crystal, symmetry, case, method, result
Sn2Te3, R-3m, -, r2SCAN+rVV10, layer thickness between outermost nuclei 7.32 Å; layer strain when freed -1.2 %; layer spacing in the crystal 10.15 Å; shortest contact between layers 3.83 Å
YGaS3, Ama2, "Ga and Y on each other's sites, charge: 0", r2SCAN+rVV10, energy to exchange two nearby atoms 1.25 eV
Sc(NO3)3, P2_1/c, -, r2SCAN+rVV10, layer spacing in the crystal 10.74 Å; shortest contact between layers 2.80 Å
rock-salt RbH, Fm-3m, "interstitial H, in equilibrium with the phases into which the crystal would decompose", r2SCAN+rVV10 with HSE06 band edges, formation energy with Fermi level in mid gap 1.09 eV